DFT results

We ran rev-vdW-DF2 on CO<sub>2</sub>* on Si-terminated HfSi(210) (cell axes b < c < a) (remark: this method missed its lab check on binding energies) and found that its ΔG<sub>ads</sub> (harmonic approximation, 200 °C, 10 Pa) is -0.20 eV, its ΔG<sub>ads</sub> (harmonic approximation, 300 °C, 10 Pa) is 0.05 eV and its ΔG<sub>ads</sub> (harmonic approximation, 400 °C, 10 Pa) is 0.29 eV.

We ran RPBE//rev-vdW-DF2 on MoOI adsorbate on Mo<sub>5</sub>Si<sub>3</sub>(110), Si-terminated (remark: the same calculation in rev-vdW-DF2 missed its lab check on binding energies) and found that its ΔG<sub>ads</sub> (harmonic approximation, 200 °C, 10 Pa) is -2.39 eV, its ΔG<sub>ads</sub> (harmonic approximation, 300 °C, 10 Pa) is -2.09 eV and its ΔG<sub>ads</sub> (harmonic approximation, 400 °C, 10 Pa) is -1.78 eV.

We ran rev-vdW-DF2 on Al(CH<sub>2</sub>CHCH<sub>2</sub>)I<sub>2</sub> adsorbate on Ni<sub>2</sub>Al<sub>3</sub>(10-11), Al-terminated (remark: this method missed its lab check on binding energies) and found that its ΔG<sub>ads</sub> (harmonic approximation, 200 °C, 10 Pa) is -1.79 eV, its ΔG<sub>ads</sub> (harmonic approximation, 300 °C, 10 Pa) is -1.47 eV and its ΔG<sub>ads</sub> (harmonic approximation, 400 °C, 10 Pa) is -1.15 eV.

When CHCCHCCF2 adsorbed on Al/Cu-terminated θ-CuAl2(101) is calculated with optB88-vdW//rev-vdW-DF2 (remark: the same calculation in rev-vdW-DF2 missed its lab check on binding energies), the ΔG<sub>ads</sub> (harmonic approximation, 200 °C, 10 Pa) is -1.62 eV, the ΔG<sub>ads</sub> (harmonic approximation, 300 °C, 10 Pa) is -1.30 eV and the ΔG<sub>ads</sub> (harmonic approximation, 400 °C, 10 Pa) is -0.97 eV.

When CpH adsorbed on Al-terminated D023-ZrAl3(110) is calculated with rev-vdW-DF2 (remark: this method missed its lab check on binding energies), the ΔG<sub>ads</sub> (harmonic approximation, 200 °C, 10 Pa) is 0.13 eV, the ΔG<sub>ads</sub> (harmonic approximation, 300 °C, 10 Pa) is 0.39 eV and the ΔG<sub>ads</sub> (harmonic approximation, 400 °C, 10 Pa) is 0.66 eV.

When Al(CH<sub>3</sub>)<sub>3</sub> on the Al/Ru-terminated (110) surface of RuAl is calculated with optB88-vdW//rev-vdW-DF2 (remark: the same calculation in rev-vdW-DF2 missed its lab check on binding energies), the ΔG<sub>ads</sub> (harmonic approximation, 200 °C, 10 Pa) is -0.35 eV, the ΔG<sub>ads</sub> (harmonic approximation, 300 °C, 10 Pa) is -0.07 eV and the ΔG<sub>ads</sub> (harmonic approximation, 400 °C, 10 Pa) is 0.21 eV.

We ran rev-vdW-DF2 on CH<sub>3</sub>C(CH<sub>3</sub>)NH on the Hf/N-terminated (100) surface of HfN (remark: this method missed its lab check on binding energies) and found that its ΔG<sub>ads</sub> (harmonic approximation, 200 °C, 10 Pa) is -0.46 eV, its ΔG<sub>ads</sub> (harmonic approximation, 300 °C, 10 Pa) is -0.18 eV and its ΔG<sub>ads</sub> (harmonic approximation, 400 °C, 10 Pa) is 0.09 eV.

We ran optB88-vdW//rev-vdW-DF2 on Hacac adsorbed on Al/Cu-terminated η2-CuAl(001) (axes b < c < a) (Hacac: acetylacetone (enol)) (remark: the same calculation in rev-vdW-DF2 missed its lab check on binding energies) and found that its ΔG<sub>ads</sub> (harmonic approximation, 200 °C, 10 Pa) is -1.09 eV, its ΔG<sub>ads</sub> (harmonic approximation, 300 °C, 10 Pa) is -0.78 eV and its ΔG<sub>ads</sub> (harmonic approximation, 400 °C, 10 Pa) is -0.47 eV.